First-principles data

Task: estimate the DFT-r2SCAN result for the (0001) surface of InPbGe4N7 (#159) (remark: may be polar).
Answer: surface energy 1.49 J/m2